Computed values

With N12, we obtain for a neutral Zr vacancy (next to 3 C) in Zr3AlCN (P-3m1) (36-atom cell, from the pure elements) (remark: doubtful: it includes the strain energy of another functional's geometry) an E_f of 6.23 eV.

With rVV10, we obtain for the neutral F vacancy (V_F) in BSF (P2₁/m) (24-atom simulation cell, with respect to the elemental phases) an E_f of 5.73 eV.

With DFT (PBEsol), we obtain for Y4Ni3PdSi2 (Cm) a formation energy from the elements of -0.75 eV atom⁻¹.

With DFT-LDA, we obtain for the (001) surface of Sc₂SbSe (Pmmn) (6.9 Å slab) a DOS near E_F (about ±0.2 eV) of 0.585 states/eV per atom.

With DFT-LDA, we obtain for the (112̄0) surface of RuPt (R3̄m) (8.1 Å slab) (remark: doubtful: it includes the strain energy of another functional's geometry) a surface energy γ of 2.88 J m⁻².

With PET-OMat-S+D3(BJ) (machine-learned potential), we obtain for Li₃TaNb₂Co₃Al₃ (Imm2) an arithmetic mean of the Voigt and Reuss shear moduli of 101.1 GPa, an isotropic Young's modulus in the Voigt–Reuss–Hill (VRH) scheme of 249.4 GPa, a highest zone-center phonon frequency of the computed cell of 518.2 1/cm, a mixing energy relative to LiTaCoAl and LiNbCoAl in the F4̄3m structure of -0.457 meV/atom, a ν_VRH of 0.234 and a longitudinal sound velocity v_l (polycrystalline) of 6.436 km s⁻¹.

Calculations on RuPb₃O₆ (Cmc2₁) with r2SCAN+rVV10 yield a maximum atom-resolved spin moment of 0.873 μB.

Calculations on a Si-for-P substitution (Si_P) (site 2 of 2) in GaAl₅N₄P₂ (Cm) (1-in-8 replacement) with r2SCAN meta-GGA (remark: doubtful) yield a total magnetization of the cell of 0.333 μB and a maximum atom-resolved spin moment of 0.079 μB.

With r2SCAN meta-GGA, we obtain for the (100) surface of NpPd₂Ge₂ (I4/mmm) (8.2 Å slab) (remark: doubtful) a DOS near E_F (about ±0.2 eV) of 0.693 states/eV per atom.

With r2SCAN+D3(BJ), we obtain for the (100) surface of BaCu₂P₂ (P4/nmm) (6.3 Å slab) a DOS near E_F (about ±0.2 eV) of 0.487 states/eV per atom.

With HSE06 hybrid DFT, we obtain for the neutral Mg vacancy (V_Mg) (site 5 of 5) in Mg₁₅Sc (P6̄m2) (supercell size: 48 atoms) a DOS near E_F (about ±0.4 eV) of 0.400 states/eV per atom.

Calculations on a Re-for-Mo substitution (Re_Mo) (site 2 of 4) in a sheet of TiMo₄S₈Se₂ (1-in-8 replacement) with HSEsol (remark: doubtful) yield an electron work function of 5.59 eV.